Computed values

- Ge2Se3Sn (P3m1), at 300 K: r2SCAN+rVV10 lattice component of thermal conductivity (κ_l) 1.5 W/(m K), monoisotopic lattice thermal conductivity 1.5 W/(m K), κ_L at 100 nm grain size 1.3 W/(m K), lattice thermal diffusivity α_L 0.87 mm²/s, isochoric heat capacity Cv 1.66 MJ/(m³ K), mode-heat-capacity-weighted average anharmonic linewidth as a percentage of frequency 5.0
- N2ScY (P4/mmm): r2SCAN with spin–orbit coupling (remark: The undoped crystal's own electrons and holes change the coefficient by 10 μV/K or more up to 10¹⁹ per cm³ at 600 K and up to 10¹⁹ at 900 K, and the second set's often at heavier doping and lower temperature too. Those values, of which some even have their sign reversed, hang on the gap, and on giving electrons and holes the same relaxation time. r2SCAN usually makes a gap too narrow. HSE06 gives these bands a gap of 0.97 eV) undoped electrical conductivity over relaxation time at 300 K 0.00098 ×10¹⁸ per Ω m s, undoped electrical conductivity over relaxation time at 600 K 0.16 ×10¹⁸ per Ω m s, undoped electrical conductivity over relaxation time at 900 K 1.1 ×10¹⁸ per Ω m s
- GeNa2Zn (Cmcm): r2SCAN with spin–orbit coupling (remark: The undoped crystal's own electrons and holes change the coefficient by 10 μV/K or more up to 10²⁰ per cm³ at 300 K, up to 10²⁰ at 600 K and up to 10²⁰ at 900 K, and the second set's often at heavier doping and lower temperature too. Those values, of which some even have their sign reversed, hang on the overlap, and on giving electrons and holes the same relaxation time. r2SCAN can close a real gap. HSE06 gives these bands no gap) undoped a-axis Seebeck coefficient at 300 K 27 μV K⁻¹, undoped a-axis Seebeck coefficient at 600 K 49 μV K⁻¹, undoped a-axis Seebeck coefficient at 900 K 68 μV K⁻¹, intrinsic Seebeck coefficient along the b axis at 300 K -37 μV K⁻¹, intrinsic Seebeck coefficient along the b axis at 600 K -30 μV K⁻¹, intrinsic Seebeck coefficient along the b axis at 900 K 0 μV K⁻¹
- Si3W5 (I4/mcm): r²SCAN combined compliance S11 + S12 (0 K) 1.78 1/TPa, s13(0 K) -0.72 1/TPa, s33(0 K) 2.87 1/TPa